First-principles data

triclinic Mg3Hf2Zr4In3 [P-1] by PET-OMAD-S (machine-learned potential) -> shear modulus (Hill average) 34.99 GPa, Young's modulus (Hill average) 91.92 GPa, highest zone-centre vibration of the computed cell 267.7 cm⁻¹, energy of mixing from MgZr2In and MgHf2In in the P4/mmm structure -1.849 meV/atom, Poisson's ratio (Hill average) 0.314, longitudinal speed of sound in a polycrystal 4.135 km/s
orthorhombic B4P2AsSb [Pmm2] by GFN1-xTB (tight binding) -> shear modulus (Hill average) 115.9 GPa, Young's modulus (Hill average) 275.3 GPa, Poisson's ratio (Hill average) 0.188, Vickers hardness (empirical estimate) 17.50 GPa, longitudinal speed of sound in a polycrystal 8.000 km/s, transverse speed of sound in a polycrystal 4.957 km/s
trigonal SrCaPt2Ga2 [P-3m1] by MACE-MPA-0 (machine-learned potential) -> shear modulus (Hill average) 22.07 GPa, Young's modulus (Hill average) 58.74 GPa, elastic constant C11 117.2 GPa, elastic constant C12 73.30 GPa, elastic constant C13 43.00 GPa, elastic constant C33 49.51 GPa
hexagonal TaMoRh6 [P-6m2] by SevenNet-0 (machine-learned potential) -> shear modulus (Hill average) 57.35 GPa, Young's modulus (Hill average) 159.7 GPa, elastic constant C11 320.1 GPa, elastic constant C12 204.3 GPa, elastic constant C13 204.3 GPa, elastic constant C33 364.1 GPa
YPd6Zn [P4/mmm] by MACE-MPA-0 (machine-learned potential) -> shear modulus (Hill average) 36.48 GPa, Young's modulus (Hill average) 99.37 GPa, elastic constant C11 155.6 GPa, elastic constant C12 97.85 GPa, elastic constant C13 108.7 GPa, elastic constant C33 138.3 GPa
tetragonal Mn2CdZnO4 [I-42m] by PET-OMat-S (machine-learned potential) (remark: not the ground state) -> shear modulus (Hill average) 27.82 GPa, Young's modulus (Hill average) 76.74 GPa, elastic constant C11 130.3 GPa, elastic constant C12 99.26 GPa, elastic constant C13 94.79 GPa, elastic constant C33 117.6 GPa
triclinic Rb2As2Cl3F5 [P1] by DFT-PBEsol -> shear modulus (Hill average) 2.27 GPa, Young's modulus (Hill average) 6.29 GPa, highest zone-centre vibration of the computed cell 637.9 cm⁻¹, Poisson's ratio (Hill average) 0.385, longitudinal speed of sound in a polycrystal 2.081 km/s, transverse speed of sound in a polycrystal 0.899 km/s
trigonal Zr3TiBi2As2 [P3m1] by PET-OMat-S (machine-learned potential) -> shear modulus (Hill average) 49.04 GPa, Young's modulus (Hill average) 125.8 GPa, elastic constant C11 138.8 GPa, elastic constant C12 73.04 GPa, elastic constant C13 72.54 GPa, elastic constant C33 154.4 GPa
rhombohedral Ba3In4O9 [R-3] by MACE-MPA-0 (machine-learned potential) -> shear modulus (Hill average) 45.68 GPa, Young's modulus (Hill average) 119.4 GPa, elastic constant C11 186.1 GPa, elastic constant C12 78.75 GPa, elastic constant C13 49.53 GPa, elastic constant C33 202.5 GPa
MgSiO3 [R32] by DFT-PBEsol -> shear modulus (Hill average) 127.2 GPa, Young's modulus (Hill average) 318.0 GPa, elastic constant C11 372.6 GPa, elastic constant C12 148.3 GPa, elastic constant C13 104.5 GPa [lab value: MgSiO3 (enstatite, orthorhombic pyroxene): shear modulus 75.7 GPa (298 K, isotropic average); MgSiO3 (phase not stated): Young's modulus 90 GPa (ceramic)]
triclinic K3H3BrCl2I3 [P1] by DFT-PBEsol -> shear modulus (Hill average) 2.64 GPa, Young's modulus (Hill average) 6.95 GPa, highest zone-centre vibration of the computed cell 1876 cm⁻¹, energy of mixing from KHClI and KHBrI in the Pm structure 0.085 meV/atom, Poisson's ratio (Hill average) 0.317, longitudinal speed of sound in a polycrystal 1.993 km/s
tetragonal CsKPdBr4 [I-4m2] by MACE-MPA-0 (machine-learned potential) -> shear modulus (Hill average) 4.43 GPa, Young's modulus (Hill average) 11.39 GPa, highest zone-centre vibration of the computed cell 247.8 cm⁻¹, energy of mixing from Cs2PdBr4 and K2PdBr4 in the I4/mmm structure 13.49 meV/atom, Poisson's ratio (Hill average) 0.285, longitudinal speed of sound in a polycrystal 2.097 km/s